Simulation summary

Ru(0001) (clean surface), reaction Ru(tmm)(CO)3 → C7H5O3Ru* + H* (by C-H scission; Ru(tmm)(CO)3 = tricarbonyl(trimethylenemethane)ruthenium) at a full inhibitor layer of 1-hexyne (bound by BuCCH → C6H9* + ½ H2; 6.3 per nm²), less one molecule per cell,, cell footprint 1.57 nm², gas pressure set to 10 Pa / transition-state theory on rev-vdW-DF2//r2SCAN+rVV10 (remark: not checked against measurements; with estimated vibrations) / Arrhenius activation energy of the reaction from the adsorbed state (250 °C): 2.72 eV / log10 of the rate constant of the reaction from the adsorbed state in s⁻¹ (250 °C): -13.8 / log10 of the reverse rate constant in s⁻¹ (250 °C): 10.6 / log10 of the reaction probability per collision (250 °C): -28.9
free-standing single layer of 1T-HfS₂ with one adsorbed sodium atom / rev-vdW-DF2 / most stable charge with Fermi level in mid gap: 1 e
C_Ni in NiSi(111) (Ni/Si-terminated, site depth 4.0 Å), off-site relaxation of C, indices for a cell with b < a < c / rev-vdW-DF2 (remark: this method missed its lab check on pure metals) / substitution energy (C taken from gaseous CH4 minus 2 H2, Ni returned to ferromagnetic solid Ni): 3.95 eV
free-standing rock-salt (Fm-3m) AlN(110) slab with 9 cation layers, before adsorption / r2SCAN+rVV10 (remark: not checked against measurements) / surface energy (mean of both faces): 3.82 J/m² / energy relative to the bulk wurtzite (P63mc) phase: 897.6 meV per cation / energy of the crystal that it was cut from relative to the bulk wurtzite (P63mc) phase: 289.1 meV per cation / magnitude of the difference between its faces' vacuum levels: 0.02 eV
Si-terminated IrSi(011) slab (axes b < a < c) carrying adsorbed CH₃CHNCH₃ / r2SCAN+rVV10//rev-vdW-DF2 (remark: the same calculation in rev-vdW-DF2 missed its lab check on binding energies) / harmonic free energy of adsorption at 10 Pa (200 °C): -0.64 eV / harmonic free energy of adsorption at 10 Pa (300 °C): -0.38 eV / harmonic free energy of adsorption at 10 Pa (400 °C): -0.13 eV
the gas-phase dissociation Ga(OH)2 → Ga(OH) + OH / CCSD(T)//ωB97X-D3(BJ) (remark: not checked against measurements) / bond dissociation energy at 0 K: 2.15 eV
Zn on Sn's site in free-standing monolayer 1T-SnSe2 / rev-vdW-DF2 / most stable charge with Fermi level in mid gap: 1 e
BaHg (space group Pm-3m), r2SCAN structure / LAK + Boltzmann transport with a constant mean free path (remark: not checked against measurements) / transverse orbital magnetoresistance Δρ/ρ (averaged over three axes, with field times mean free path at 100 T nm): 0.36 % / transverse orbital magnetoresistance Δρ/ρ (averaged over three axes, with field times mean free path at 1000 T nm): 23 % / longitudinal orbital magnetoresistance Δρ/ρ (averaged over three axes, with field times mean free path at 100 T nm): 0.055 % / longitudinal orbital magnetoresistance Δρ/ρ (averaged over three axes, with field times mean free path at 1000 T nm): 2.0 %
Mo (space group Im-3m), Ni migration by the vacancy mechanism, path: the lowest for long-range travel, on Mo's site, paired with a vacancy of Mo / r2SCAN meta-GGA (remark: the same calculation in PBEsol missed its lab check) / lowest principal value of the saddle's elastic dipole less the ground state's orientation average (positive if it expands the crystal): -4.4 eV / middle principal value of the saddle's elastic dipole less the ground state's orientation average (positive if it expands the crystal): 0.3 eV / highest principal value of the saddle's elastic dipole less the ground state's orientation average (positive if it expands the crystal): 1.8 eV
amorphous In-Ga-Zn oxide (In:Ga:Zn = 1:1:2), In atom (bonded to 5 O; 3.95 Å from the defect) at interstitial H (charge -1; as a hydroxyl; nearest metals Zn at 2.3 Å, Zn at 2.4 Å, In at 2.5 Å, Ga at 2.6 Å and Ga at 2.8 Å) / r2SCAN meta-GGA (remark: not checked against measurements; a learned potential made the glass; it may ionize in a larger cell; metals trap two of the electrons, and in HSE06 such forms are almost never as stable as charge +1; without the cell's charged background, about 0.2 eV higher per unit of positive charge; with the core hole its sign may differ) / initial-state In 1s binding-energy shift (relative to its element's mean in the defect-free film): 0.13 eV / initial-state In 1s binding-energy shift (relative to the same atom without the defect): 0.02 eV
the reaction CH3CH(CH3)NCH2* → CH3CH(CH3)NCH* + H* on Si-terminated CoSi2(111) / r2SCAN+rVV10//rev-vdW-DF2 (remark: not checked against measurements) / reaction energy (each species adsorbed separately): -0.32 eV
bimolecular oxidative-addition reaction between RuCl₄(g) and H₂(g) producing RuH₂Cl₄(g) / ωB97X-D3(BJ) (remark: a structure keeps a stray imaginary mode; spin-contaminated; a species has a lower, rearranged form; the bond is only partly broken in the product) / H-H distance (broken bond, in the product): 1.05 Å / H-H Mayer bond order (broken bond, in the product): 0.34 / Ru-H distance (new bond in the product): 1.58 Å / Ru-H Mayer bond order (new bond in the product): 0.61 / Hirshfeld charge on the Ru in the product: 0.54 e
gas-phase dissociative ionization e⁻ + NbEtCl4 → NbCl4⁺ + C2H5 + 2 e⁻ / PBE0-D3(BJ)//ωB97X-D3(BJ) (remark: not checked against measurements) / thermochemical threshold energy at 0 K: 9.28 eV
amorphous phase of HfO₂, reaction Hf-O + HBr → Hf-Br + H-O of one molecule with one Hf-O bond, at one 2.08 Å bond picked for a low product, with the attacked Hf bonded to 6 O, and the leaving O to 3 Hf at angles of 111° and 139° to the bond, in the product / r2SCAN+rVV10 (remark: a learned potential made the glass; other bonds change too; the molecule falls apart with no barrier) / Bader charge of the attacked Hf: 2.62 e / Bader charge of the leaving O: -1.35 e / Bader charge of the molecule's Br: -0.64 e / Bader charge of the transferred H: 0.64 e
initially bare Si(100), with buckled dimers (p(2×2)), then modified (added F: 6.8 per nm²), recoil ejection of F from the surface, kick along the outward normal to the F atom, which has 1 F-Si bond to the surface and is outermost, 1.18 nm² cell at 0 K / r2SCAN molecular dynamics (remark: this method missed its lab check on differences between elements' cohesive energies; from the kinematics of one elastic head-on hit from behind, so not a sputtering threshold) / minimum He ion energy to give the threshold recoil: 11.8 eV / minimum Ne ion energy to give the threshold recoil: 6.80 eV / minimum Ar ion energy to give the threshold recoil: 7.77 eV / minimum Kr ion energy to give the threshold recoil: 11.3 eV / minimum Xe ion energy to give the threshold recoil: 15.4 eV / minimum electron energy to give the threshold recoil: 55.8 keV
an extra Ga atom in amorphous InGaZnO4, charge +3, mean over cells / r2SCAN meta-GGA (remark: a learned potential made the glass) / Bader charge of Ga (at the transition state of migration): 1.90 e / net spin moment (at the transition state of migration): 0 μB / distance from Ga to its nearest atom (at the transition state of migration): 1.81 Å / strain energy of the glass (at the transition state of migration): 6.26 eV
electron-induced heterolytic cleavage of gas-phase SnI into the Sn cation and the I anion / CCSD(T)//ωB97X-D3(BJ) (remark: not checked against measurements) / thermochemical threshold energy at 0 K: 6.86 eV
a-In–Ga–Zn–O with cation ratio In:Ga:Zn = 1:2:1, Zn atom (bonded to 4 O; 3.77 Å from the defect) at an O vacancy (charge 0; the missing O was bonded to 1 In, 1 Ga and 1 Zn; nearest metals Ga at 1.6 Å, Zn at 1.8 Å, In at 2.0 Å, Zn at 3.4 Å and Ga at 3.5 Å) / r2SCAN meta-GGA (remark: such values missed their lab check; a learned potential made the glass) / quadrupole coupling C_Q of ⁶⁷Zn: 19.5 MHz / field-gradient asymmetry η: 0.87
indium zinc oxide (amorphous, 2 In per 1 Zn), In atom (bonded to 6 O; 2.68 Å from the defect) at interstitial H (charge +1; as a hydroxyl; nearest metals Zn at 2.4 Å, In at 2.7 Å, In at 2.7 Å, Zn at 2.8 Å and In at 2.9 Å) / LAK on r2SCAN geometries (remark: such values missed their lab check, which had only other elements; a learned potential made the glass; includes a lasting rearrangement of the glass) / quadrupole coupling C_Q of ¹¹⁵In: 141 MHz
the second transition state in the aqueous cleavage of the Ge-H bond of GeF3-H by HF, 3 further explicit waters, etchant at 1 mol/L, associative path; at this point: Ge-F forms and H transfer / B3LYP-D4/C-PCM / Ge-H distance (bond to the leaving group): 1.518 Å / magnitude of the imaginary frequency: 74 cm-1 / Ge-F distance (forming bond): 2.667 Å / angle between the forming bond and the bond to the leaving group: 74 degrees
clean Si(001)-2×1, strained by +3.0% in its plane, reaction N (adatom) + Si (top layer) → N (top layer) + Si (adatom) (an adatom's exchange into the top layer), 2.51 nm² cell / transition-state theory on RPBE//r2SCAN+rVV10 (remark: not checked against measurements; a bare dimer is flat rather than buckled in some state; its electronic state is in doubt; on this stretched face a flat dimer may be lower) / log10 of the rate constant of crossing the barrier in s⁻¹ (400 °C): 4.9 / log10 of the rate constant of crossing the barrier in s⁻¹ (600 °C): 6.7 / log10 of the rate constant of crossing the barrier in s⁻¹ (800 °C): 7.9 / log10 of the rate constant of crossing the barrier in s⁻¹ (1000 °C): 8.7
substitutional Ni on one Si site 1.9 Å below the Si-terminated TaSi₂(101̄2) surface / BEEF-vdW on rescaled rev-vdW-DF2 geometries (remark: the same calculation in rev-vdW-DF2 missed its lab check on pure metals) / substitution energy (Ni taken from ferromagnetic solid Ni, Si returned to solid Si): 0.87 eV / segregation energy (from the like site 4.2 Å deep, negative if this site is favored): -0.15 eV
substitutional Mg impurity at a lattice site 1.5 Å beneath the (100) surface of W / rev-vdW-DF2 (remark: this method missed its lab check on pure metals) / substitution energy (Mg taken from solid Mg, W returned to solid W): 1.44 eV / segregation energy (from the like site 4.6 Å deep, negative if this site is favored): -0.21 eV
gaseous Mo(CNMe)⁻, quartet, anion of: (methyl isocyanide)molybdenum / ωB97X-D3(BJ) / Hirshfeld charge on the Mo atom: -0.48 e / Hirshfeld charge on the methyl isocyanide ligand: -0.52 e / Hirshfeld spin population on the Mo atom: 3.14 / Hirshfeld spin population on the methyl isocyanide ligand: -0.14